DFT results

LDA predicts that a neutral vacancy on the N sublattice (site 3 of 5) in Ga4Al2N5P (Cm, monoclinic) (36-atom supercell, elemental reference states) (remark: doubtful: it includes the strain energy of another functional's geometry) has a formation energy E_f of 4.8 eV.
r2SCAN+D3(BJ)+SOC predicts that a neutral vacancy on the Sn sublattice (site 3 of 4) in SiSn (P3m1, trigonal) (Sn-rich limit, 32-atom supercell) (remark: doubtful: it includes the strain energy of another functional's geometry) has a formation energy E_f of 2.4 eV.
r2SCAN predicts that a neutral Sn-on-Rh antisite (site 3 of 3) in La2Rh4CuSn3 (P-4m2) (30-atom cell, from the pure elements) has a formation energy E_f of 0.8 eV.
r2SCAN+D3(BJ) predicts that the neutral Rh self-interstitial in HfRh3Ge2 (P63/mmc, hexagonal) (36-atom supercell, elemental reference states) has a formation energy E_f of 1.9 eV.
PBEsol gives a neutral vacancy on the C sublattice (site 3 of 6) in Ta3Nb2TiC6 (P1, triclinic) (24-atom supercell, elemental reference states) (remark: doubtful: it relaxed to a cell whose proportions differ from the given one's by over 8%) a formation energy E_f of 0.5 eV.
PBEsol gives a neutral vacancy on the N sublattice in Y2PtN2 (I4/mmm, tetragonal) (25-atom supercell, elemental reference states) a formation energy E_f of 2.3 eV.
rVV10 predicts that a neutral vacancy on the Se sublattice (next to 3 V) in MnVSe3 (Pm, monoclinic) (30-atom supercell, elemental reference states) has a formation energy E_f of 2.5 eV.
PBEsol gives a neutral Si-on-Co antisite (next to 8 Co) in Co3Si (Fm-3m, cubic) (Co-rich limit, 32-atom supercell) a formation energy E_f of 0.0 eV.
PBEsol gives a neutral vacancy on the Ni sublattice (next to 4 Ga and 8 Ni) in PtNi5Ga2 (I4/mmm, tetragonal) (32-atom supercell, elemental reference states) a formation energy E_f of 1.4 eV.
r2SCAN gives a neutral Ti vacancy in TiRh2Pd (P4/mmm) (32-atom cell, from the pure elements) a formation energy E_f of 4.4 eV.
r2SCAN predicts that a neutral vacancy on the Pd sublattice in MgHf3Pd4 (P4/mmm, tetragonal) (32-atom supercell, elemental reference states) has a formation energy E_f of 2.2 eV.
LDA gives a neutral vacancy on the As sublattice in Sc4BiAsSe2 (P2/m, monoclinic) (32-atom supercell, elemental reference states) (remark: doubtful: it includes the strain energy of another functional's geometry) a formation energy E_f of 3.8 eV.
HSE06 predicts that a neutral Li interstitial in Zr3GeO8 (I-42m) (24-atom cell, from the pure elements) (remark: doubtful: it includes the strain energy of another functional's geometry) has a formation energy E_f of 1.9 eV.
PET-OMat-S (machine-learned potential) predicts that a neutral Au-on-Pd antisite in Ca2Pd3Au (R-3m) (24-atom cell, from the pure elements) has a formation energy E_f of -0.1 eV.
r2SCAN gives a neutral S interstitial in Mo3S3I (R-3) (28-atom cell, from the pure elements) a formation energy E_f of 2.0 eV.
PET-OMAD-S (machine-learned potential) predicts that a neutral Ir-on-Sc antisite in Sc2ZrIr9 (P4/mmm, tetragonal) (24-atom supercell, elemental reference states) has a formation energy E_f of 2.2 eV.